First-principles data

DFT (r2SCAN) gives Ir₂Y₂Ge [C2/c] a volume per atom of 20.1 Å³ per atom.